First-principles data

| Crystal | Space group | Case | Method | Remark | Result |
|---|---|---|---|---|---|
| InS | - | sheet, +1% biaxial strain in its plane | PBE | - | hole effective mass (harmonic mean over directions) 0.540 mₑ |
| GaSc5N6 | P-6m2 | - | PBEsol | - | hole effective mass (harmonic mean over directions) 0.306 mₑ; G_VRH 69.64 GPa; VRH-averaged elastic modulus E 184.0 GPa; Poisson's ratio (Voigt–Reuss–Hill average) 0.321; polycrystalline longitudinal elastic wave velocity vl 8.050 km s⁻¹ |
| MnSnS2 | C2/m, #12 | - | PBE | doubtful: the gap is so narrow that the bands may be inverted | hole effective mass (harmonic mean over directions) 0.256 mₑ |
| Mo4S3Te5 | Cm | -2.4% uniaxial strain along [010] | optB88-vdW | - | hole effective mass (harmonic mean over directions) 1.452 mₑ |